monolayer of MoS2, then modified (S replaced by O: 2.9 per nm²), recoil ejection of MoO2 from the surface, kick along the outward normal to the group MoO2 as a whole with ligands that it shared with its neighbours, which has 4 Mo-S and 4 O-Mo bonds to the surface and whose Mo lies 1.66 Å below the highest atom, 1.40 nm² cell at 0 K, one trajectory after a recoil of 19.18 eV; r2SCAN molecular dynamics; restoring force on MoO2 at 9.85 fs 13.09 eV/Å; restoring force on MoO2 at 23.33 fs 9.32 eV/Å; restoring force on MoO2 at 38.95 fs 2.03 eV/Å; restoring force on MoO2 at 54.53 fs 2.93 eV/Å; restoring force on MoO2 at 75.9 fs 1.82 eV/Å; restoring force on MoO2 at 96.1 fs 1.65 eV/Å